Computed values

We ran r2SCAN on an H atom (neighbours Ga at 1.66 Å (which has 4 O), Zn at 1.70 Å (4 O); nearest O at 2.46 and 2.56 Å) at an O vacancy holding two H (charge 0; as two H on metals; the missing O was bonded to 2 In, 1 Ga and 1 Zn; nearest metals In at 2.0 Å, In at 2.2 Å, Ga at 2.3 Å, Zn at 2.8 Å and Ga at 3.3 Å) in amorphous In-Ga-Zn oxide (In:Ga:Zn = 3:1:2) (remark: such values missed their lab check, which had only other elements; a learned potential made the glass; includes a lasting rearrangement of the glass) and found that its quadrupole coupling C_Q of ²H is 0.085 MHz and its field-gradient asymmetry η is 0.15.
When an H atom (neighbours Ga at 1.65 Å (which has 4 O), In at 2.01 Å (5 O); nearest O at 2.65 and 2.75 Å) at an O vacancy holding one H (charge +1; as H on metal; the missing O was bonded to 1 In and 2 Ga; nearest metals Ga at 2.0 Å, In at 2.1 Å, Ga at 3.0 Å, Ga at 3.1 Å and Ga at 3.6 Å) in amorphous ternary oxide containing indium and gallium in a mole ratio of 1 to 5 is calculated with HSE06 on r²SCAN geometries (remark: such values missed their lab check, which had only other elements; a learned potential made the glass), the quadrupole coupling C_Q of ²H is 0.059 MHz and the field-gradient asymmetry η is 0.45.